DFT results

crystal  symmetry  system  method  remark  ⁶⁷Zn principal hyperfine coupling constant (smallest in magnitude) [MHz]  zinc-67 hyperfine interaction along the principal axis of intermediate coupling strength [MHz]  largest-magnitude principal value of the ⁶⁷Zn hyperfine tensor [MHz]
IGZO  P2/m  Fᵢ-Hᵢ complex, Ga and Zn ordered in rows, charge +1, spin 1/2, about C1 symmetry, nucleus: Zn with 4 O at 1.96 to 2.02 Å, 2.02 Å from the atom with the most spin  HSE06  a lower, rearranged state exists; the isotropic part lacks core polarization  -10.7  -11.9  -14.2
zinc oxide  -  As_O, charge 0, spin 1/2, about Cs symmetry, nucleus: Zn with 3 O at 1.95 to 1.97 Å and 1 As at 2.33 Å, 2.33 Å from the atom with the most spin  HSE06  the isotropic part lacks core polarization  4.58  5.43  17.9